First-principles data

Within r2SCAN, K₆OTe₂ [P-3m1, #164] is found to have a hole mass (harmonic mean over directions) of 1.368 m_e. Within r2SCAN-L, Be₃Zn₃Se₅Te [P3m1, #156] is found to have a hole mass (harmonic mean over directions) of 0.354 m_e. Within r2SCAN+D3(BJ)-ATM, KNaLiAlH₆ [F-43m, #216] is found to have a hole mass (harmonic mean over directions) of 0.635 m_e and a highest zone-centre vibration of the computed cell of 1616 cm⁻¹. CaTlSeBr [R3m] was studied in r2SCAN, where its hole mass (harmonic mean over directions) equals 0.553 m_e. Within AM05, Na₃Ag₂AuF₆ [C2/m, #12] (remark: doubtful) is found to have a hole mass (harmonic mean over directions) of 5.334 m_e. ScInN₂ [Pmmn, #59] was studied in PBEsol, where its hole mass (harmonic mean over directions) equals 0.573 m_e, its shear modulus (Hill average) equals 114.3 GPa, its Young's modulus (Hill average) equals 286.6 GPa, its Poisson's ratio (Hill average) equals 0.254 and its longitudinal speed of sound in a polycrystal equals 7.257 km/s. LaPtAsO₆ [P312, #149] was studied in vdW-DF-cx, where its hole mass (harmonic mean over directions) equals 2.293 m_e. ZnSe₂C₂O₆F₆ [R-3, #148] was studied in rVV10, where its hole mass (harmonic mean over directions) equals 2.878 m_e, its shear modulus (Hill average) equals 10.19 GPa, its Young's modulus (Hill average) equals 25.41 GPa, its elastic constant C11 equals 34.85 GPa, its elastic constant C12 equals 7.64 GPa and its elastic constant C13 equals 8.31 GPa. Al₄GeO₈ [C2/m, #12] was studied in PBEsol, where its hole mass (harmonic mean over directions) equals 4.160 m_e, its shear modulus (Hill average) equals 99.27 GPa, its Young's modulus (Hill average) equals 251.6 GPa, its Poisson's ratio (Hill average) equals 0.267 and its longitudinal speed of sound in a polycrystal equals 8.886 km/s. RhPTe [P2₁3, #198] was studied in r2SCAN, where its hole mass (harmonic mean over directions) equals 0.294 m_e, its shear modulus (Hill average) equals 94.68 GPa, its Young's modulus (Hill average) equals 232.2 GPa, its elastic constant C11 equals 308.5 GPa and its elastic constant C12 equals 58.06 GPa. Within PBEsol+SOC, NaKSe [P4/nmm, #129] is found to have a hole mass (harmonic mean over directions) of 1.405 m_e. Rb₂LaBiTe₄ [P2/m, #10] was studied in r2SCAN, where its hole mass (harmonic mean over directions) equals 0.627 m_e. CaCdO₂ [P3₁21, #152] was studied in PBEsol (remark: doubtful), where its hole mass (harmonic mean over directions) equals 3.163 m_e. Within mBJ, MgZrRhAl [F-43m, #216] is found to have a hole mass (harmonic mean over directions) of 0.872 m_e. Mg2AsN3 [Cmc21] was studied in PBEsol, where its hole mass (harmonic mean over directions) equals 1.289 m_e, its shear modulus (Hill average) equals 70.49 GPa, its Young's modulus (Hill average) equals 180.1 GPa, its highest zone-centre vibration of the computed cell equals 819.4 cm⁻¹, its Poisson's ratio (Hill average) equals 0.278 and its longitudinal speed of sound in a polycrystal equals 7.755 km/s. Within r2SCAN, LiInS2 [R3m] is found to have a hole mass (harmonic mean over directions) of 0.844 m_e. Within PBEsol, CaTiSnO₅ [C2/c, #15] is found to have a hole mass (harmonic mean over directions) of 1.825 m_e and a highest zone-centre vibration of the computed cell of 809.9 cm⁻¹. Within PBEsol, GeSSe [Cc] (remark: doubtful) is found to have a hole mass (harmonic mean over directions) of 0.491 m_e. Within r2SCAN+SOC, K3AlP2 [Ibam] is found to have a hole mass (harmonic mean over directions) of 1.103 m_e. Ca₂SbBr [R-3m, #166] was studied in r2SCAN, where its hole mass (harmonic mean over directions) equals 0.520 m_e. Within r2SCAN, CsZnInF₆ [P312, #149] (remark: doubtful) is found to have a hole mass (harmonic mean over directions) of 6.107 m_e. B₆PAs₃Sb₂ [P3m1, #156] was studied in r2SCAN, where its hole mass (harmonic mean over directions) equals 0.299 m_e. Sr₃AsBr₃ [Pm-3m, #221] was studied in LDA, where its hole mass (harmonic mean over directions) equals 0.340 m_e. Within PBEsol, MnSbO2I [P21/m] (remark: not the ground state; doubtful) is found to have a hole mass (harmonic mean over directions) of 1.540 m_e.